Compound & Case & Functional & Remark & Thermodynamic energy threshold E_thr at 0 K [eV] \\
\hline
gas-phase dissociative electron attachment e⁻ + Co(tBu-dad) → Co⁻ + tBu-dad & tBu-dad: 1,4-di-tert-butyl-1,4-diazabutadiene & ωB97M-V//ωB97X-D3(BJ) & not checked against measurements; a ground state's spin is unsure & 1.10 \\
ionizing collision of an electron with a free SiFBr2I molecule producing SiFBrI + Br⁺ + 2e & - & ωB97M-V//ωB97X-D3(BJ) & not checked against measurements & 15.56 \\